Simulation summary

r²SCAN predicts that hexagonal Sc3Ni11Ge4 (space group P63/mmc, hexagonal) has a volume of 12.9 Å³/atom. r²SCAN predicts that La5IrSn2 (space group Pbam) has a volume of 32.3 Å³/atom. r²SCAN gives rhombohedral Au2SnGe (space group R-3m, rhombohedral) an interband ε2 (0.5 eV) of 34, an interband ε2 (0.75 eV) of 24, an interband ε2 (1 eV) of 19, an interband ε2 (1.25 eV) of 20, an interband ε2 (1.5 eV) of 22 and an interband ε2 (2 eV) of 20. r²SCAN gives LaNiPd (space group P-6m2) a colour CIELAB (L*) of 79, a colour CIELAB (a*) of 1, a colour CIELAB (b*) of 1 and a colour CIELAB (C*) of 1. r2SCAN+rVV10 predicts that tetragonal Cs4InSbBr12 (space group P4/mmm, tetragonal) has an energy above hull of 0.0 meV/atom, a cohesive energy of 2.85 eV/atom, a density of 4.61 g/cm³ and a formation energy with spin-orbit coupling of -1.386 eV/atom. r²SCAN predicts that rhombohedral SrPt2Zn (space group R-3m, rhombohedral) has an elastic constant (C11) of 201 GPa, an elastic constant (C12) of 78.8 GPa, an elastic constant (C13) of 78.3 GPa, an elastic constant (C33) of 197 GPa, an elastic constant (C44) of 38.6 GPa and an elastic constant (C14) of 3.4 GPa. r2SCAN+rVV10 shifted to the HSE06 gap gives monoclinic InPaBr6 (space group C2/m, monoclinic) a refractive index at 589 nm (along b) of 2.05, a refractive index at 589 nm (nearly perpendicular to the ab plane) of 2.20 and a refractive index at 589 nm (at 4° from a) of 2.30. r²SCAN predicts that hexagonal Ca2YMg6 (space group P6/mmm, hexagonal) has a unscreened plasma energy of free electrons of 4.29 eV, a least unscreened plasma energy over polarisations of 3.83 eV, a lowest plasmon of 10.62 eV, a plasmonic quality −ε1/ε2 at 633 nm of 0.91, a sunlight absorbed by an opaque piece of 27 % and a daylight through a 10 nm film of 37 %. r²SCAN gives rhombohedral HfTi2Fe9 (space group R-3m, rhombohedral) a site moments (Hf) of -0.46 μB and a site moments (Ti) of -1.16 μB. r²SCAN gives tetragonal Ac2Sc2Si2C (space group I4/mmm, tetragonal) a volume of 24.4 Å³/atom. r²SCAN predicts that tetragonal CrMn4Co3 (space group P4/mmm, tetragonal) has a states at the Fermi level per eV per atom of its element (Cr 3d) of 0.47, a states at the Fermi level per eV per atom of its element (Mn 3d) of 0.44 and a states at the Fermi level per eV per atom of its element (Co 3d) of 0.53. r²SCAN predicts that tetragonal HfRuIn5 (space group P4/mmm, tetragonal) has a quadrupole coupling size (Ru) of 23.7 MHz and a highest NQR line (Ru) of 7.12 MHz.